First-principles data

Compound; Case; Theory; Remark; Result
polar o-phase (Pca21) HfO2 (111) film with 2 layers of metal ions and vacuum on both sides; polar axis along c, clean surfaces; r2SCAN+rVV10; not checked against measurements; interlayer separation Δz between cation planes 1 and 2 (plane 1 at the positive polar surface) 2.925 Å
a free-standing (111) film of 5 cation layers cut from polar orthorhombic (Pca21) ZrO2; polar axis c, at -3% biaxial strain, with 1 × (OH⁻ added on the positive face and H⁺ added on the negative face) per 43 Å² cell; r2SCAN+rVV10; not checked against measurements; "interlayer separation Δz between cation planes 1 and 2 (plane 1 at the positive polar surface) 3.044 Å; interlayer separation Δz between cation planes 2 and 3 (plane 1 at the positive polar surface) 3.031 Å; interlayer separation Δz between cation planes 3 and 4 (plane 1 at the positive polar surface) 3.049 Å; interlayer separation Δz between cation planes 4 and 5 (plane 1 at the positive polar surface) 3.040 Å"
polar o-phase (Pca21) Hf0.5Zr0.5O2 (101) film with 3 layers of metal ions and vacuum on both sides; bulk polarization along c, layer-by-layer Hf/Zr ordering, no adsorbates, face labels follow the as-cut polarization; r2SCAN+rVV10; "not checked against measurements; the film left that phase as it relaxed, and what it became depends on the search"; "interlayer separation Δz between cation planes 1 and 2 (plane 1 at the positive polar surface) 1.651 Å; interlayer separation Δz between cation planes 2 and 3 (plane 1 at the positive polar surface) 1.665 Å"